First-principles data

## CdHg3S2Te2 [R3m], (11-20) surface, 10.9 Å film
DFT-HSE06 results
computed energy band gap: 1.2 eV